Calculated properties

| crystal | symmetry | theory | result |
|---|---|---|---|
| Y2HgGe2 | P4/mbm | r²SCAN | formation energy -0.8 eV atom⁻¹ |
| orthorhombic SrY2O4 | Cmcm | PBE | net spin moment 0.0 Bohr magnetons per atom |